(010)-oriented monoclinic Sr2ZnNBi surface (P21/m), slab thickness = 6.3 Å | r2SCAN+D3(BJ)-ATM | surface energy 0.90 J/m²
(010)-oriented orthorhombic VMgO3 surface (Cmcm), slab thickness = 5.1 Å | GGA-PBEsol | surface energy 0.82 J/m²
(110)-oriented cubic CrW3 surface (Fm-3m), slab thickness = 4.4 Å | vdW-DF-cx (remark: doubtful: it includes the strain energy of another functional's geometry) | surface energy 3.60 J/m²
(10-11)-oriented rhombohedral Pt6Co7 surface (R-3m), slab thickness = 4.0 Å | PBEsol+SOC (remark: doubtful: it includes the strain energy of another functional's geometry) | surface energy 2.17 J/m²
(10-11)-oriented trigonal Ag2Pt surface (P-3m1), slab thickness = 6.9 Å | PET-MAD-S 1.6 (machine-learned potential) | surface energy 1.47 J/m²
(10-10)-oriented rhombohedral Ba2NF surface (R-3m), slab thickness = 3.4 Å | r²SCAN | surface energy 0.62 J/m²
(110)-oriented cubic MnCrNb2 surface (Fm-3m), slab thickness = 10.8 Å | LDA (remark: doubtful: it includes the strain energy of another functional's geometry) | surface energy 3.16 J/m²
Sc5Pd4Zn (P4/mmm), (110) surface, 4.6 Å film | r²SCAN | surface energy 1.29 J/m²
(001)-oriented tetragonal HgCd4O5 surface (I4/m), slab thickness = 9.4 Å | r2SCAN+rVV10 (remark: doubtful: it includes the strain energy of another functional's geometry) | surface energy 0.94 J/m²
(100)-oriented orthorhombic GdSr2O4 surface (Pbam), slab thickness = 6.1 Å | HSE (remark: doubtful: it includes the strain energy of another functional's geometry) | surface energy 1.27 J/m²
(110)-oriented monoclinic InAu5 surface (P2/m), slab thickness = 5.7 Å | WC (remark: doubtful: it includes the strain energy of another functional's geometry) | surface energy 1.22 J/m²
(10-10)-oriented hexagonal Bi2Ca3Sb surface (P63/mcm), slab thickness = 21.5 Å | HSE12 (remark: doubtful: it includes the strain energy of another functional's geometry) | surface energy 0.62 J/m²
(100)-oriented tetragonal RuSrP surface (P4/nmm), slab thickness = 4.0 Å | SevenNet-0 (machine-learned potential) | surface energy 0.90 J/m²
(010)-oriented monoclinic AlSc2Y3N6 surface (C2/m), slab thickness = 14.7 Å | SG4 (remark: doubtful: it includes the strain energy of another functional's geometry) | surface energy 2.38 J/m²
(100)-oriented tetragonal CuAu4 surface (I4/m), slab thickness = 9.6 Å | r²SCAN (remark: doubtful: it includes the strain energy of another functional's geometry) | surface energy 1.21 J/m² [measured: Cu0.2Au0.8 (alloy): mean surface energy = 1.14 J/m² (1123 K)]
Mg2Sc2Ag3 (R-3m), (0001) surface, 21.3 Å film | r²SCAN | surface energy 0.83 J/m²
(0001)-oriented rhombohedral Pd2Mo surface (R-3m), slab thickness = 13.4 Å | MACE-MPA-0 (machine-learned potential) | surface energy 1.22 J/m²
(001)-oriented monoclinic Pd6Ca2Sb surface (C2/m), slab thickness = 12.1 Å | GGA-PBEsol | surface energy 1.18 J/m²
Fe5Ni6Ge (Immm), (001) surface, 5.2 Å film | HSE (remark: doubtful: it includes the strain energy of another functional's geometry) | surface energy 2.13 J/m²
(100)-oriented tetragonal NiIrBaSi2 surface (I-4m2), slab thickness = 4.0 Å | HSE (remark: doubtful: it includes the strain energy of another functional's geometry) | surface energy 1.25 J/m²
(10-10)-oriented hexagonal In5PtY3 surface (P-62m), slab thickness = 12.8 Å | GGA-PBEsol | surface energy 1.11 J/m²
(110)-oriented cubic AlZnAgSc surface (F-43m), slab thickness = 6.8 Å | HSE (remark: doubtful: it includes the strain energy of another functional's geometry) | surface energy 1.20 J/m²
(100)-oriented orthorhombic CaSr2Ba3 surface (Cmmm), slab thickness = 13.3 Å | r2SCAN+SOC (remark: doubtful: it includes the strain energy of another functional's geometry) | surface energy 0.36 J/m²
AuAg5 (P4/mmm), (110) surface, 6.1 Å film | EAM (force field) | surface energy 0.99 J/m²
(010)-oriented orthorhombic EuH2 surface (Pnma), slab thickness = 3.6 Å | GGA-PBEsol | surface energy 0.76 J/m²
(100)-oriented tetragonal Al8Rh surface (I4/mmm), slab thickness = 12.6 Å | WC (remark: doubtful: it includes the strain energy of another functional's geometry) | surface energy 1.23 J/m²
(110)-oriented orthorhombic CuAg9 surface (Pmmm), slab thickness = 9.3 Å | HSE (remark: doubtful: it includes the strain energy of another functional's geometry) | surface energy 0.81 J/m²
(110)-oriented orthorhombic Ti3SiO surface (Cmcm), slab thickness = 9.0 Å | LDA (remark: doubtful: it includes the strain energy of another functional's geometry) | surface energy 2.56 J/m²
(110)-oriented cubic Ir2FeMg surface (Fm-3m), slab thickness = 6.4 Å | r²SCAN (remark: doubtful) | surface energy 2.24 J/m²
Ge4S2SeTe (R3m), (11-20) surface, 3.9 Å film | PET-OMat-S (machine-learned potential) | surface energy 0.14 J/m²
(100)-oriented tetragonal SnInCu surface (P4/nmm), slab thickness = 9.0 Å | MACE-MPA-0 (machine-learned potential) | surface energy 0.47 J/m²
AgAl3 (P4/nmm), (110) surface, 6.1 Å film | r2SCAN+SOC (remark: doubtful: it includes the strain energy of another functional's geometry) | surface energy 1.06 J/m²